{"compound": "the gas-phase silylation SiH3N(CH3)2 + Si2Cl6 → SiH3SiCl3 + SiCl3N(CH3)2", "method": "ωB97X-D3(BJ)", "Si-Si distance (new bond in the first product) [Å]": 2.31, "Si-Si Mayer bond order (new bond in the first product)": 0.94, "Hirshfeld charge of the reaction-site Si atom in the first product [e]": 0.22, "distance between the newly bonded Si and N atoms in the second product [Å]": 1.68, "Mayer bond order of the new Si-N bond in the second product": 1.27, "Hirshfeld atomic charge of Si in the second reaction product [e]": 0.38}
{"compound": "first transition state in the aqueous oxidation of the Si-Si bond of Si(OH)3-Si(SiH3)3 (a cluster model of silicon) by peracetic acid", "system": "3 further explicit waters, etchant at 1 mol/L, multistep oxidation; at this point: Si-O forms and H transfer", "method": "B3LYP-D4/C-PCM", "r(Si–Si_leaving) [Å]": 2.351, "imaginary frequency magnitude [cm⁻¹]": 171, "internuclear distance of the nascent Si–O bond [Å]": 2.272, "angle of the bond being formed to the leaving-group bond [degrees]": 79}
{"compound": "the transition state in the aqueous cleavage of the Si-Si bond of SiH-Si at a corner of a ten-atom cage cut from silicon and capped with H, as on a (111) face (a cluster model of silicon) by HF with H3O⁺", "system": "3 further explicit waters, etchant at 1 mol/L, its parts already together, direct path with no adduct; at this point: Si-F forms, Si-Si breaks and 3 H transfers", "method": "B3LYP-D4/C-PCM", "r(Si–Si_leaving) [Å]": 3.466, "imaginary frequency magnitude [cm⁻¹]": 208, "internuclear distance of the nascent Si–F bond [Å]": 1.691, "angle of the bond being formed to the leaving-group bond [degrees]": 174}
{"compound": "the third transition state in the aqueous cleavage of the Si-Si bond of Si(SiH3)(OH)2-SiH3 (a cluster model of silicon) by HF2⁻", "system": "1 further explicit water, etchant at 1 mol/L, associative path; at this point: 2 H transfers", "method": "B3LYP-D4/C-PCM", "r(Si–Si_leaving) [Å]": 4.570, "imaginary frequency magnitude [cm⁻¹]": 511}
{"compound": "third transition state in the aqueous cleavage of the Si-Si bond of Si(SiH3)F2-SiH3 (a cluster model of silicon) by water", "system": "6 further explicit waters, in pure water, associative path; at this point: 2 H transfers", "method": "B3LYP-D4/C-PCM", "r(Si–Si_leaving) [Å]": 4.167, "imaginary frequency magnitude [cm⁻¹]": 575}
{"compound": "second transition state in the aqueous cleavage of the Si-Si bond of SiH2(OH)-SiH3 (a cluster model of silicon) by OH⁻ with N(CH3)4⁺", "system": "3 further explicit waters, etchant at 1 mol/L, its parts already together, associative path; at this point: Si-Si breaks", "method": "B3LYP-D4/C-PCM", "r(Si–Si_leaving) [Å]": 3.068, "imaginary frequency magnitude [cm⁻¹]": 110}
{"compound": "first transition state in the aqueous cleavage of the Si-Si bond of Si(OH)2-Si on an edge of a ten-atom cage cut from silicon and capped with H, as on a (100) face (a cluster model of silicon) by NH2O⁻", "system": "3 further explicit waters, etchant at 1 mol/L, associative path; at this point: Si-O forms", "method": "B3LYP-D4/C-PCM", "r(Si–Si_leaving) [Å]": 2.358, "imaginary frequency magnitude [cm⁻¹]": 117, "internuclear distance of the nascent Si–O bond [Å]": 2.468, "angle of the bond being formed to the leaving-group bond [degrees]": 81}
{"compound": "the first transition state in the aqueous oxidation of the Si-Si bond of SiH(SiH3)F-SiH3 (a cluster model of silicon) by H2O2 with HCl", "system": "3 further explicit waters, etchant at 1 mol/L, its parts already together, multistep oxidation; at this point: Si-O forms and H transfer", "method": "B3LYP-D4/C-PCM", "r(Si–Si_leaving) [Å]": 2.352, "imaginary frequency magnitude [cm⁻¹]": 417, "internuclear distance of the nascent Si–O bond [Å]": 2.053, "angle of the bond being formed to the leaving-group bond [degrees]": 92}